Formula  Symmetry  Functional  Shear modulus [GPa]  Young's modulus [GPa]  Poisson ratio  Density [g/cm³]  Hydrostatic bulk modulus [GPa]  Universal anisotropy index
Ca4Bi3  I-43d  r2SCAN+rVV10  18.8  48.5  0.29  5.92  39.1  0.38
V4Mo2Cr3  P-3m1  r2SCAN  81.1  204  0.26  7.56  140  0.69
Hf6ZnSn2  P-62m  r2SCAN  68.5  173  0.26  11.9  121  0.43
Rb4Au2SbP  Amm2  r2SCAN+rVV10  7.7  20.6  0.34  5.48  20.1  3.3
Ba2(CN2)BrCl  Cm  r2SCAN+rVV10  11.0  30.3  0.37  4.02  37.5  1.5
LaY2MgO  P4/mmm  r2SCAN  39.5  98.7  0.25  4.93  65.2  0.42
MgCuAuGa  F-43m  r2SCAN  20.0  56.4  0.41  9.56  106  12
TiMoZn4  F-43m  r2SCAN  89.8  225  0.25  7.99  152  0.00
Cu2Mn(PO4)2  P1  r2SCAN+U  40.6  105  0.29  4.17  75.7  1.8
YRh3Al2  P6/mmm  r2SCAN  80.7  207  0.28  7.48  156  0.08
SmCo2Si2  I4/mmm  r2SCAN  104  253  0.22  7.23  149  0.37
SrPt2B2C  I4/mmm  r2SCAN  76.7  201  0.31  10.5  179  0.75